Within ωB97M-V//ωB97X-D3(BJ), gaseous HfF2(NMe2) (name: (dimethylamido)difluorohafnium) is found to have a hafnium 5d content of the orbital vacated by vertical electron removal of 52 %, a hafnium 6s content of the orbital vacated by vertical electron removal of 42 %, a portion of the vertically ionised orbital falling outside the shells occupied in the free atoms of 5 % and a root-mean-square radius of the orbital emptied on vertical ionisation of 1.7 angstrom.
gaseous HfCl(NH2)2 (name: diamidochlorohafnium) was studied in ωB97M-V//ωB97X-D3(BJ), where its hafnium 5d content of the orbital vacated by vertical electron removal equals 58 %, its hafnium 6s content of the orbital vacated by vertical electron removal equals 35 %, its portion of the vertically ionised orbital falling outside the shells occupied in the free atoms equals 6 % and its root-mean-square radius of the orbital emptied on vertical ionisation equals 1.7 angstrom.